First-principles data

compound & system & functional & remark & result \\
\hline
a-In-Ga-O (cation ratio In:Ga = 2:1) & O atom (bonded to 3 In and 1 Ga at 1.98 to 2.53 Å), pristine, quenched model 3 & HSE06 on r2SCAN geometries & such values missed their lab check; a learned potential made the glass & ¹⁷O QCC (C_Q) 4.03 MHz \\
amorphous InGaZnO_x (In/Ga/Zn molar ratio 1/4/1) & O atom (bonded to 1 Ga and 2 Zn; 3.69 Å from the defect) at an O vacancy holding two H (charge +2; as one H on metal and a hydroxyl; the missing O was bonded to 3 Ga and 1 Zn; nearest metals Ga at 1.8 Å, Ga at 2.0 Å, Ga at 2.4 Å, Zn at 2.7 Å and Ga at 3.5 Å) & LAK on r2SCAN geometries & such values missed their lab check; a learned potential made the glass & ¹⁷O QCC (C_Q) 5.04 MHz \\
amorphous In-Zn oxide (In:Zn = 5:1) & O atom (bonded to 4 In at 2.17 to 2.43 Å), defect-free, quenched sample 6 & r²SCAN & such values missed their lab check; a learned potential made the glass & ¹⁷O QCC (C_Q) 2.79 MHz; η (EFG) 0.78 \\
amorphous Ga2O3 & O atom (bonded to 3 Ga; 3.16 Å from the defect) at an O vacancy (charge +2; the missing O was bonded to 3 Ga; nearest metals Ga at 1.6 Å, Ga at 2.0 Å, Ga at 2.1 Å, Ga at 3.6 Å and Ga at 3.6 Å) & HSE06 on r2SCAN geometries & such values missed their lab check; a learned potential made the glass; includes a lasting rearrangement of the glass; the sign means little, as η is near 1 & ¹⁷O QCC (C_Q) 5.05 MHz \\
a-In-Ga-O (cation ratio In:Ga = 1:5) & O atom (bonded to 1 In and 2 Ga; 2.78 Å from the defect) at an O vacancy (charge 0; the missing O was bonded to 1 In and 2 Ga; nearest metals Ga at 1.4 Å, In at 1.7 Å, Ga at 2.6 Å, Ga at 3.5 Å and Ga at 3.5 Å) & HSE06 on r2SCAN geometries & such values missed their lab check; a learned potential made the glass; includes a lasting rearrangement of the glass & ¹⁷O QCC (C_Q) 5.95 MHz \\
amorphous InGaZnO_x (In/Ga/Zn molar ratio 1/3/6) & O atom (bonded to 3 Zn; 3.77 Å from the defect) at an O vacancy (charge 0; the missing O was bonded to 1 Ga and 3 Zn; nearest metals Ga at 1.6 Å, Zn at 1.6 Å, Zn at 2.1 Å, Zn at 2.4 Å and Ga at 3.4 Å) & HSE06 on r2SCAN geometries & such values missed their lab check; a learned potential made the glass & ¹⁷O QCC (C_Q) 2.49 MHz \\
amorphous In2O3 & O atom (bonded to 3 In at 2.05 to 2.17 Å), pristine, quenched model 5 & HSE06 on r2SCAN geometries & such values missed their lab check; a learned potential made the glass & ¹⁷O QCC (C_Q) 5.64 MHz \\
a-Ga-Zn-O (cation ratio Ga:Zn = 2:1) & O atom (bonded to 2 Ga and 1 Zn; 3.79 Å from the defect) at an O vacancy with one H 2.2 Å away (charge -1; as H on metal; the missing O was bonded to 2 Ga and 1 Zn; the metals nearest to the vacant site are Ga at 1.2 Å, Zn at 1.9 Å, Ga at 2.4 Å, Ga at 2.7 Å and Zn at 3.1 Å) & r²SCAN & such values missed their lab check; a learned potential made the glass; metals trap two of the electrons & ¹⁷O QCC (C_Q) 3.78 MHz; η (EFG) 0.49 \\